Q: What does r²SCAN give for TaNbP2 (Pmm2)?
A: The V/N is 15.8 A^3/atom.